Compound	Space group	System	Method	Remark	Result
MgAg₈Sn₂(001) slab	C2/m, no. 12	12.7 Å thin film	HSE06	doubtful: it includes the strain energy of another functional's geometry	surface formation energy 0.74 J/m^2
ZrMoN₂	R3̄, no. 148	-	HSE03	-	D(E) averaged from about 0.4 eV below to about 0.4 eV above EF 0.252 states/eV per atom